Computed values

antifluorite Li2S (space group Fm-3m) | r2SCAN | theoretical least direct gap 4.95 eV
BaI2 (barium diiodide) (space group No. 189) | HSE06 | theoretical band gap 3.96 eV
Co3Te4 (space group No. 12) | r2SCAN+rVV10 | largest atomic moment 1.17 μB | magnetisation 0.00 T | size of the spin polarisation at Fermi level 0.0 % | lead of parallel spins over the best other order -59 meV per magnetic atom
β-thallium indium sulfide | r2SCAN+rVV10 | hole mass in the heaviest direction 0.84 mₑ | holes' distance to the next band at their edge 0.71 eV | electrons' least distance to the next band, among the states near their edge 0.15 eV | holes' least distance to the next band, among the states near their edge 0.53 eV | distance from the electrons' edge to the other spin's 0.00 eV | distance from the holes' edge to the other spin's 0.00 eV
vacancy-ordered double perovskite caesium hexachlorogermanate | HSE06 | theoretical band gap 3.74 eV
YSCl (space group No. 59) | r2SCAN+D4 | formation energy -2.55 eV per atom
KZnScTe3 (space group Cmcm) | r2SCAN, of the electrons alone | refractive index 2.675 | birefringence 0.639
NaTaO3 (sodium metatantalate) (space group No. 160) | r2SCAN | theoretical least direct gap 3.81 eV; vs measured: NaTaO3 (perovskite, Pnma): band gap 4.0 eV (powder, solid-state synthesis at 850 °C)